Calculations on Na4CsI5 (Immm) with r2SCAN+D4 yield a ΔH_f of -1.66 eV/atom.
Calculations on CsKO2Cl (Cm) with SevenNet-0 (machine-learned potential) yield a ΔH_f of -1.35 eV/atom.
With HSE06, we obtain for PbYAgS2Se (Cmcm) a calculated smallest valence-to-conduction band gap at the same k-point of 2.322 eV.
Calculations on ZrPdNiSi2 (I-4m2) with r2SCAN yield a density of states within about 0.2 eV of the Fermi energy of 0.558 states/eV per atom.
Calculations on MgZn2S2Te (Imm2) with PBEsol yield an electron effective mass of 0.16 m_e.
With HISS+SOC, we obtain for Sr2AlO3H (I4mm) (-1.5% biaxial strain parallel to (110)) a calculated electronic band gap of 6.05 eV.
With HSE06, we obtain for ScCo3B2 (P6/mmm) (under uniaxial strain of +2% in the [11-20] direction) a density of states within about 0.2 eV of the Fermi energy of 0.246 states/eV per atom, a strain energy of 3.978 meV/atom and a σ_uniaxial (tensile > 0) of 6.769 GPa.
Calculations on Zn6S5Te (Cm) (-1% uniaxial strain along [010]) with HSE06 yield a calculated smallest valence-to-conduction band gap at the same k-point of 1.730 eV, a strain energy of 0.598 meV/atom and a σ_uniaxial (tensile > 0) of -0.903 GPa.
With MS2, we obtain for Ba2TiSnO6 (Fm-3m) a volume per atom of 13.4 Å^3/atom.
With PBEsol, we obtain for Zn5InGe (P4/mmm) (remark: without LO-TO splitting) a highest phonon wavenumber at q = 0 (without LO–TO splitting) of 179 cm-1.
Calculations on RbIrTe2 (P-3m1) with r2SCAN yield a volume per atom of 29.7 Å^3/atom.
With PBEsol+DMFT, we obtain for TiVCr4 (F-43m) a calculated electronic band gap of 0.00 eV.
Calculations on Ru2Si (I4/mmm) (with the lattice vectors of Pt2Si) with HISS (remark: without LO-TO splitting) yield a highest phonon wavenumber at q = 0 (without LO–TO splitting) of 366 cm-1.
Calculations on La5YAu4Cd2 (I4mm) (with the lattice vectors of La5YAu4Zn2) with HSE06 yield a density of states within about 0.4 eV of the Fermi energy of 0.683 states/eV per atom.
With TM, we obtain for zinc-blende AlP (F-43m) (shear strain of +1.5% between the [110] and [001] directions) a calculated smallest valence-to-conduction band gap at the same k-point of 3.548 eV. In the lab, unstrained AlP (F-43m) shows a smallest direct gap of 3.6 eV (298 K).
With N12, we obtain for TiGeTe4 (P21212) a ΔH_f of -0.24 eV/atom.